Computed values

cesium sodium iodide (CsNaI2) in P4/mmm, No. 123 by DFT-LDA (remark: doubtful: the cell and its end members may not have kept one structure) -> excess enthalpy over a mechanical mixture of Fm-3m NaI and Fm-3m CsI 124.5 meV atom⁻¹
cesium sodium iodide (Cs3NaI4) in Pm-3m, No. 221 by MS2 (remark: doubtful: it includes the strain energy of another functional's geometry) -> excess enthalpy over a mechanical mixture of Fm-3m NaI and Fm-3m CsI 78.77 meV atom⁻¹